DFT results

compound & symmetry & functional & remark & result \\
\hline
tetragonal Al$_6$PtY & No. 123 & r²SCAN & - & stiffness matrix element C$_{11}$ 171 GPa; stiffness matrix element C$_{12}$ 48.3 GPa; stiffness matrix element C$_{13}$ 74.9 GPa; stiffness matrix element C$_{33}$ 151 GPa; stiffness matrix element C$_{44}$ 63.0 GPa; stiffness matrix element C$_{66}$ 46.9 GPa \\
monoclinic Sn$_2$Ga & No. 12 & r²SCAN & - & density of states at the Fermi level with spin-orbit coupling 0.49 per eV per atom \\
cubic Fe$_2$TaTi & No. 225 & r2SCAN with spin–orbit coupling & - & spin part of the magnetisation 0.22 T \\
monoclinic ScHoO$_2$Se & No. 11 & HSE & 4f levels left out & theoretical band gap E$_g$ 3.3 eV \\